DFT results

Formula, Symmetry, Theory, Remark, Result
tetragonal BaMgSn, P4/nmm, r²SCAN, -, volume 33.2 Å³/atom
tetragonal ordered CdS0.2Se0.8, I4/mmm, MACE-MPA-0 (machine-learned potential), -, elastic constant C44 24.65 GPa; Poisson's ratio (Hill average) 0.300; longitudinal speed of sound in a polycrystal 3.800 km/s; transverse speed of sound in a polycrystal 2.029 km/s; elastic Debye temperature 236.8 K
tetragonal Ga4P2AsSb, P-42m, PBEsol, doubtful: the gap is so narrow that the bands may be inverted, hole mass (harmonic mean over directions) 0.081 m_e
hexagonal KClF2, P63/mmc, HSE06, -, calculated band gap 5.27 eV